Calculations on Li on Ga's site next to a vacancy of O in beta-Ga2O3 (C2/m) (on the Ga site with 6 O neighbours at a mean 2.00 Å and the O site with 3 Ga neighbours at a mean 1.87 Å, net spin 1 μB at charge -1 and 0 μB at charge -2, in a metastable form at charge -1) with hybrid DFT (HSE06) (remark: one charge is never the lowest (negative U); the host also self-traps holes; such energies were too low in their lab check) yield a vertical emission energy for radiative hole capture at charge state -2 of 1.32 eV and a Franck-Condon photoionization energy for hole release from charge -1 of 4.00 eV.